| Crystal | Space group | Theory | Result |
|---|---|---|---|
| tetragonal PdRhFe | I4mm, no. 107 | r2SCAN meta-GGA | interband contribution to ε2 at 0.5 eV 54; interband contribution to ε2 at 0.75 eV 72; interband contribution to ε2 at 1 eV 62; interband contribution to ε2 at 1.25 eV 44; interband contribution to ε2 at 1.5 eV 33; interband contribution to ε2 at 2 eV 25 |
| hexagonal GaZnHf | P6̄m2, no. 187 | r2SCAN meta-GGA | interband contribution to ε2 at 0.5 eV 14; interband contribution to ε2 at 0.75 eV 17; interband contribution to ε2 at 1 eV 23; interband contribution to ε2 at 1.25 eV 25; interband contribution to ε2 at 1.5 eV 24; interband contribution to ε2 at 2 eV 19 |
| ScTa2Ir9 | P4/mmm | r2SCAN meta-GGA | interband contribution to ε2 at 3 eV 28; interband contribution to ε2 at 5 eV 13 |
| orthorhombic SnPtPd₄ | Cmmm, no. 65 | r2SCAN meta-GGA | interband contribution to ε2 at 3 eV 12; interband contribution to ε2 at 5 eV 5.6 |